Simulation summary

Pd migration along the hcp Ru (10-12)[1-210] symmetric tilt GB | RPBE (remark: the same calculation in r2SCAN missed its lab check) | energy difference between substitutional Pd and the most stable state of Pd there: 0.00 eV | energy of substitutional Pd paired with an Ru-site vacancy, relative to the lowest-energy Pd state there: 1.16 eV